Simulation summary

Cd5MgSe3Te3 in P3m1 | GGA-PBEsol (remark: without LO-TO splitting) | highest phonon wavenumber at q = 0 (without LO–TO splitting): 299 cm^-1
KRb3Cl4F4 in Amm2 | r²SCAN (remark: without LO-TO splitting) | highest phonon wavenumber at q = 0 (without LO–TO splitting): 428 cm^-1
Al2 Cs2 P2 S1 in C2/m, monoclinic, under biaxial strain of -1% in the (001) plane | PET-OMat-S (machine-learned potential) (remark: without LO-TO splitting) | highest phonon wavenumber at q = 0 (without LO–TO splitting): 430 cm^-1
Ba1 Br6 Ca2 in P-31m, trigonal, [0001] axis strained uniaxially by -1.2% | PET-OMat-S (machine-learned potential) (remark: without LO-TO splitting) | highest phonon wavenumber at q = 0 (without LO–TO splitting): 193 cm^-1